Simulation summary

crystal & space group & system & theory & remark & result \\
\hline
Ni2Ir4W5Mo & Cm & (001) in-plane biaxial strain of -2.4% & PET-OMAD-S (machine-learned potential) & - & volume 14.0 Å3/atom \\
WBaO4 & I4_1/amd & - & LAK & - & volume 19.5 Å3/atom \\
PbTh & Pm-3m & - & r2SCAN & - & electronic density of states near the Fermi level (within about 0.2 eV) 1.668 states/eV per atom; total-energy difference E − E_P4/mmm 117.2 meV per atom \\
Hg4CdTe5 & I-4 & - & PET-OMAD-S (machine-learned potential) & - & elastic constant C44 15.95 GPa; Hill-averaged Poisson ratio 0.382; longitudinal acoustic velocity (polycrystalline average) 2.616 km/s; aggregate shear-wave velocity V_S 1.142 km/s; elastic Debye temperature θ_D 117.8 K \\
Mg2CoAl & P63/mmc & - & SevenNet-l3i5 (machine-learned potential) & - & E_f -0.11 eV atom⁻¹ \\
GaIn6As7 & R3 & with the lattice vectors of In6GaP7 & PBEsol & - & incompressibility 92 GPa \\
O & I4/mmm & under 2 GPa & TPSS & - & electronic density of states near the Fermi level (within about 0.2 eV) 0.373 states/eV per atom; Fermi-surface average of v_F 5.762 10⁵ m/s \\
HfP2O6F2 & P-3m1 & - & vdW-DF-C09 & doubtful & hole effective mass (harmonic mean over directions) 2.132 mₑ \\
C2N4O4S3 & C2/c & under 4.5 GPa & r²SCAN+D3(BJ) & - & hole effective mass (harmonic mean over directions) 1.917 mₑ \\
VCaO2 & C2/m & - & r2SCAN & - & maximum spin magnetic moment on a single atom 2.401 μ_B \\
Cu2AgO4 & Imma & (010) in-plane biaxial strain of -1% & PBEsol & - & volume 12.3 Å3/atom \\
Sr6AgIn & I4/mmm & +1.5% uniaxial strain along [110] & r2SCAN & - & volume 43.9 Å3/atom \\
BiGd4SbS4 & P4/mmm & - & HSE06 & - & electronic density of states near the Fermi level (within about 0.2 eV) 0.388 states/eV per atom; spin polarization near E_F 1.30 %; maximum spin magnetic moment on a single atom 7.026 μ_B \\
Mo2VReTe8 & Imm2 & -1% biaxial strain in the (010) plane & rev-vdW-DF2 & doubtful & m_e* 0.74 mₑ \\
C2Cl4N3P & Cmcm & - & MS1 & - & calculated VBM–CBM gap 4.15 eV \\
Sc2Se3 & Fddd & +2% biaxial strain in the (001) plane, other dimensions held & r2SCAN & - & strain energy E_s 6.787 meV per atom; mean in-plane stress (negative in compression) 2.252 GPa \\